DFT results

A-type La₂O₃, substitutional C on the O site (C_O), N↑ − N↓ equivalent to 0 μB at q = +6 and 1 μB at q = +5, higher-lying local minimum at q = +5 / DD-r²SCAN (remark: it has rearranged away from the named sites; one charge is never the lowest (negative U); an unsure charge correction; such values missed their lab check) / vertical photoluminescence energy for electron capture at charge +6 1.34 eV / vertical excitation energy from the defect level to the CBM, initial charge state +5 3.70 eV
non-crystalline In-Zn oxide of metal composition In:Zn = 1:2, O atom (bonded to 2 In and 2 Zn; 2.87 Å from the defect) at an O vacancy (charge +2; the missing O was bonded to 2 In and 2 Zn; nearest metals Zn at 2.2 Å, In at 2.5 Å, In at 2.6 Å, Zn at 2.7 Å and Zn at 3.1 Å) / DFT-r2SCAN (remark: not checked against measurements; a learned potential made the glass; without the cell's charged background, about 0.2 eV higher per unit of positive charge; with the core hole its sign may differ) / O 1s binding energy shift without final-state effects, relative to the O average in the defect-free film 0.09 eV / ΔEB(O 1s, initial state) with respect to the same site in the defect-free cell 0.61 eV